Calculated properties

When ordered Ba0.5Ca0.5PtO3 [Amm2] is calculated with PBEsol, the min. optical phonon freq. at Γ (imag. as negative) is 87.68 cm⁻¹. When NbGaO4 [C2/m] (ε_biax = +3% in the (010) plane) is calculated with PBEsol, the energy relative to the unstrained structure is 19.03 meV atom⁻¹ and the half-trace of the in-plane stress tensor (compression negative) is 7.574 GPa. We ran PET-OMAD-S (machine-learned potential) on Al2YSc3N6 [P-3m1] and found that its average volume per atom is 10.7 Å³ per atom. When ZnSiP2 [Pna21] is calculated with HSE06, the min. optical phonon freq. at Γ (imag. as negative) is 86.65 cm⁻¹. We ran PBEsol on La2LuY3Bi6 [C2/m] and found that its average volume per atom is 31.7 Å³ per atom. We ran PBEsol on YCaKF6 [P-6] and found that its static relative permittivity is 10.1. When SrHfCu4Al2 [P-6m2] (on the lattice of CaHfCu4Al2) is calculated with rVV10, the density of states within about 0.2 eV of the Fermi energy is 0.470 states/eV per atom. When CsInW2O8 [P-3m1] (-3% biaxial strain in the (10-10) plane, other dimensions held) is calculated with GLLB-SC, the calculated band-gap energy is 7.32 eV.